Calculated properties

When Ti2PdPtZn4 [P-4m2] is calculated with r²SCAN, the ε_2 at 0.5 eV excluding the intraband (Drude) term is 1.5, the ε_2 at 0.75 eV excluding the intraband (Drude) term is 3.0, the ε_2 at 1 eV excluding the intraband (Drude) term is 49, the ε_2 at 1.25 eV excluding the intraband (Drude) term is 50, the ε_2 at 1.5 eV excluding the intraband (Drude) term is 35 and the ε_2 at 2 eV excluding the intraband (Drude) term is 18. When Ca2NaSbO [No. 123] is calculated with r2SCAN shifted to the HSE06 gap, the theoretical onset–gap separation (E_onset − E_gap) is 0.04 eV, the direct absorption onset at α = 10 μm⁻¹ is 2.51 eV, the α at 589 nm (direct transitions only) is 7.0 per μm and the ideal PCE at 0.5 μm absorber thickness (direct transitions only) is 32.0 %. When ScY3Ca3Se8 [No. 166] is calculated with r2SCAN+rVV10, the ε_2 at 0.5 eV excluding the intraband (Drude) term is 6.5, the ε_2 at 0.75 eV excluding the intraband (Drude) term is 1.3, the ε_2 at 1 eV excluding the intraband (Drude) term is 0.90, the ε_2 at 1.25 eV excluding the intraband (Drude) term is 0.32, the ε_2 at 1.5 eV excluding the intraband (Drude) term is 0.29 and the ε_2 at 2 eV excluding the intraband (Drude) term is 0.55. We ran r²SCAN on AlCo5Zr2B2 [No. 127] and found that its Bader volume averaged over Zr sites is 12.1 Å^3, its Bader volume averaged over Co sites is 13.3 Å^3, its Bader volume averaged over Al sites is 7.4 Å^3 and its Bader volume averaged over B sites is 8.3 Å^3.